Simulation summary

ordered Ge₀.₂₅Si₀.₇₅ (P4̄m2), +3.6% equibiaxial strain in (100), other strain components zero by DFT-PBE → elastic strain energy 32.62 meV per atom, average in-plane stress (tensile positive) 6.318 GPa